K₂PdH₄ (I4/mmm) by r2SCANh -> E_f -0.38 eV per atom
CeNiBN (P4/nmm) by r²SCAN -> E_f -1.11 eV per atom
LuO(OH) (R3̄m) by r2SCANh -> E_f -2.82 eV per atom
Sc2Mn4SiP2 (Amm2) by r²SCAN -> E_f -0.80 eV per atom
RhIr₂Te₃Cl₃ (C2/m) by r2SCAN+D4 -> E_f -0.53 eV per atom
NiRh₂ (Immm) by GGA-PBE -> E_f 0.03 eV per atom
Tl₂MnGeTe₄ (I4̄2m) by r²SCAN -> E_f -0.35 eV per atom
(Se₈)(SCl₂)₂ (P1) by r2SCAN+rVV10 -> E_f -0.08 eV per atom